{"formula": "CsB3H3", "sg": "Fm-3m", "xc": "r2SCAN+D3(BJ)", "calculated widest gap near the Fermi level [eV]": 4.565, "calculated gap between filled and empty levels [eV]": 4.565}
{"formula": "Ca2SnO4 (dicalcium stannate)", "sg": "Pbam, No. 55", "case": "vanadium dopant on a Sn site, 1 out of 4", "xc": "HSE06+SOC", "calculated widest gap near the Fermi level [eV]": 3.711, "calculated gap between filled and empty levels [eV]": 3.711, "net spin moment of the cell [μB]": 1, "largest spin moment on one atom [μB]": 1.003, "largest orbital moment on one atom, in size [μB]": 0.031, "expt.": "undoped Ca2SnO4 (Pbam): band gap = 5.05 eV"}
{"formula": "MgAg2SnS4", "sg": "P-42m, No. 111", "xc": "HSE06", "calculated widest gap near the Fermi level [eV]": 1.658, "calculated gap between filled and empty levels [eV]": 1.658}
{"formula": "orthorhombic beryllium silicon nitride", "sg": "Pna21, No. 33", "case": "point defect Au(Be), 1 out of 8", "xc": "evGW0@r2SCAN", "calculated widest gap near the Fermi level [eV]": 3.594, "calculated gap between filled and empty levels [eV]": 1.885}